We ran r2SCAN meta-GGA on MoPt2-type WPt2 ((001) in-plane biaxial strain of +3%, no out-of-plane cell relaxation) and found that its minimum optical phonon frequency ω_min at the Γ point (imaginary modes negative) is 90.98 1/cm.